DFT results

With rev-vdW-DF2, we obtain for an ordered monolayer of the amine C4H11N (R-NH2 → RNH2*, R = butyl) on bare (100)-oriented copper surface (1-molecule cell, 3.94 molecules/nm²) a gauche defect count of the molecular tails of 0 per cell, a mean number of adsorbate–substrate bonds of 1 per molecule and a N–Cu adsorption bond length (N of the molecule, Cu of the surface) of 2.11 Å. With rev-vdW-DF2, we obtain for an ordered monolayer of the silanetriol C12H28O3Si (O-H* + R-Si(OH)3 → O-Si(OH)2R* + H2O, R = dodecyl) on hydroxylated α-Al2O3(0001) (15.3 bridging OH/nm²) (1-molecule cell, 5.11 molecules/nm²) (remark: the silanes aren't cross-linked) a gauche defect count of the molecular tails of 0 per cell, a mean number of adsorbate–substrate bonds of 1 per molecule and a Si–O adsorption bond length (Si of the molecule, O of the surface) of 1.66 Å. Calculations on an ordered monolayer of the carboxylic acid C19H38O2 (R-COOH → RCOO* + H*, R = octadecyl, H* on a surface anion) on clean Cu2O(111) surface (3-molecule cell, 4.84 molecules/nm²) with rev-vdW-DF2 (remark: a non-stoichiometric surface may be more stable; not every molecule is bonded to the surface; protons moved, so the layer isn't quite the equation's product; includes a rearrangement of the surface) yield a gauche defect count of the molecular tails of 0 per cell, a mean number of adsorbate–substrate bonds of 0.67 per molecule and a mean molecule–substrate oxygen–copper bond distance of 1.85 Å. Calculations on an ordered monolayer of the phosphonic acid C11H25O3P (R-PO(OH)2 → RPO3H* + ½ H2, R = undecyl) on bare (110)-oriented molybdenum surface (1-molecule cell, 3.58 molecules/nm²) with rev-vdW-DF2 yield a gauche defect count of the molecular tails of 0 per cell, a mean number of adsorbate–substrate bonds of 4 per molecule and a mean molecule–substrate oxygen–molybdenum bond distance of 2.33 Å. Calculations on an ordered monolayer of the carboxylic acid C11H5F17O2 (R-COOH → RCOO* + H*, R = 1H,1H,2H,2H-perfluorodecyl, H* on a surface anion) on bare monoclinic HfO2(001) (2.53 molecules per nm², 2 per cell) with rev-vdW-DF2 (remark: includes a rearrangement of the surface) yield a gauche defect count of the molecular tails of 0 per cell, a mean number of adsorbate–substrate bonds of 2 per molecule and a mean molecule–substrate oxygen–hafnium bond distance of 2.19 Å. With rev-vdW-DF2, we obtain for an ordered monolayer of the alcohol C12H26O (R-OH → RO* + H*, R = dodecyl, H* on a surface anion) on bare anatase TiO2(101) (5.17 molecules per nm², 2 per cell) (remark: protons moved, so the layer isn't quite the equation's product) a gauche defect count of the molecular tails of 0 per cell, a mean number of adsorbate–substrate bonds of 1 per molecule and a mean molecule–substrate oxygen–titanium bond distance of 2.07 Å. With rev-vdW-DF2, we obtain for an ordered monolayer of the thiol C18H38S (R-SH → RS* + ½ H2, R = octadecyl) on clean TiN(100) surface (2-molecule cell, 4.48 molecules/nm²) a gauche defect count of the molecular tails of 0 per cell, a mean number of adsorbate–substrate bonds of 2 per molecule and a mean molecule–substrate sulfur–titanium bond distance of 2.62 Å. With rev-vdW-DF2, we obtain for an ordered monolayer of the silanetriol C12H28O3Si (O-H* + R-Si(OH)3 → O-Si(OH)2R* + H2O, R = dodecyl) on α-cristobalite SiO2(101) surface with 4.9 single silanol groups per nm² (2-molecule cell, 4.9 molecules/nm²) (remark: the silanes aren't cross-linked) a gauche defect count of the molecular tails of 0 per cell, a mean number of adsorbate–substrate bonds of 1 per molecule and a mean molecule–substrate silicon–oxygen bond distance of 1.67 Å. Calculations on an ordered monolayer of the phosphonic acid C8H19O3P (R-PO(OH)2 → RPO3* + H2, R = octyl) on bare (0001)-oriented ruthenium surface (1-molecule cell, 3.17 molecules/nm²) with rev-vdW-DF2 yield a gauche defect count of the molecular tails of 0 per cell, a mean number of adsorbate–substrate bonds of 3 per molecule and a mean molecule–substrate oxygen–ruthenium bond distance of 2.06 Å. Calculations on an ordered monolayer of the phosphonic acid C4H11O3P (R-PO(OH)2 → RPO3H* + ½ H2, R = butyl) on bare (111)-oriented silver surface (1-molecule cell, 3.47 molecules/nm²) with rev-vdW-DF2 yield a gauche defect count of the molecular tails of 0 per cell, a mean number of adsorbate–substrate bonds of 3 per molecule and a mean molecule–substrate oxygen–silver bond distance of 2.40 Å. Calculations on an ordered monolayer of the alkene C13H26 (Si-H* + R-CH=CH2 → Si-CH2CH2R*, R = undecyl) on Si(100)-(2×1), with one H on each dimer atom (3.38 molecules per nm², 2 per cell) with rev-vdW-DF2 yield a gauche defect count of the molecular tails of 0 per cell, a mean number of adsorbate–substrate bonds of 1 per molecule and a mean molecule–substrate carbon–silicon bond distance of 1.92 Å. Calculations on an ordered monolayer of the carboxylic acid C9H18O2 (R-COOH → RCOO* + ½ H2, R = octyl) on bare (0001)-oriented cobalt surface (1-molecule cell, 3.81 molecules/nm²) with rev-vdW-DF2 yield a gauche defect count of the molecular tails of 0 per cell, a mean number of adsorbate–substrate bonds of 2 per molecule and a mean molecule–substrate oxygen–cobalt bond distance of 1.97 Å.